Cd3 S4 Zn1 (space group Amm2, No. 38) was studied in Stillinger-Weber (force field), where its volume equals 23.5 Å³/atom.
Al2 Ni1 Pt1 (space group P4/mmm, No. 123) (uniaxial strain ε = -1.6% along [001]) was studied in hybrid DFT (HSE06) (remark: without LO-TO splitting), where its highest zone-center phonon equals 337 cm-1.
C1 Hf5 Zr1 (space group Cm, No. 8) was studied in AM05 (remark: doubtful: it includes the strain energy of another functional's geometry), where its energy of mixing from Hf6C and Zr6C in the P-31m structure equals 0.938 meV/atom.
Within DFT-PBEsol, TaNi6Si4 (space group P-6m2) is found to have an elastic constant C33 of 334.9 GPa, an elastic constant C44 of 108.2 GPa, a Poisson's ratio (Hill average) of 0.328, a longitudinal speed of sound in a polycrystal of 6.308 km/s, a transverse speed of sound in a polycrystal of 3.192 km/s and an elastic Debye temperature of 469.8 K.